Simulation summary

crystal, space group, theory, remark, result
trigonal Li2S2Ti, "P-3m1, trigonal", r²SCAN, the magnetic order is undecided, net magnetization 0.00 μ_B/atom
tetragonal ordered Zr0.5Ti0.5O2, "I-4m2, tetragonal", r2SCAN with independent particles and G0W0's gap, -, independent-particle electronic dielectric constant 4.47
orthorhombic HfSc2Se4, "Cmmm, orthorhombic", "r2SCAN+rVV10, from the Fermi surface", -, average plasma frequency 3.95 eV
A15 CoV3, -, r²SCAN, -, computed band gap 0.00 eV